Calculated properties

Task: estimate the DFT (PBEsol) result for intermetallic Ir₅Cu₂Ni (R3̄m, No. 166).
Answer: calculated band gap 0.0 eV

Task: estimate the DFT (PBEsol) result for Mg2PdAl (P4/mmm) (-3.6% uniaxial strain along [100], other dimensions held).
Answer: density of states within about 0.2 eV of the Fermi level 0.331 states/eV per atom, mean Fermi velocity 9.175 10⁵ m/s, energy relative to the unstrained cell 6.884 meV/atom and uniaxial stress, positive in tension -3.683 GPa

Q: What does PET-OMat-S (machine-learned potential) give for Hf3Zr3PtCu (R3)?
A: The shear modulus (Hill average) is 34.34 GPa, the Young's modulus (Hill average) is 93.64 GPa, the elastic constant C11 is 157.8 GPa, the elastic constant C12 is 82.78 GPa, the elastic constant C13 is 101.4 GPa and the elastic constant C33 is 142.6 GPa.

Q: What does PET-OMAD-S (machine-learned potential) give for InPbSb (P63mc) (-1.5% biaxial strain in the (0001) plane)?
A: The volume is 30 Å³ per atom.

Q: What does WC give for intermetallic ScAu₆Bi (P4/mmm, No. 123)?
A: The density of states within about 0.2 eV of the Fermi level is 0.461 states/eV per atom.

Q: What does DFT (PBEsol) give for HfZr₂PtAu₂Al₃ (Amm2, No. 38) (ε_biax = -1.5% in the (001) plane)?
A: The density of states within about 0.2 eV of the Fermi level is 0.369 states/eV per atom, the energy relative to the unstrained cell is 6.909 meV/atom and the mean in-plane stress, positive in tension is -3.994 GPa.

Q: What does r2SCAN meta-GGA give for intermetallic Sc₅Pb₄ (C2/m, No. 12)?
A: The density of states within about 0.2 eV of the Fermi level is 0.676 states/eV per atom, the shear modulus (Hill average) is 34.67 GPa, the Young's modulus (Hill average) is 88.46 GPa, the Poisson's ratio (Hill average) is 0.276, the longitudinal speed of sound in a polycrystal is 3.741 km/s and the transverse speed of sound in a polycrystal is 2.082 km/s.

Task: estimate the HSE06+D3 result for Al₃GaGe₄Se₄ (R3̄m, No. 166).
Answer: volume 25 Å³ per atom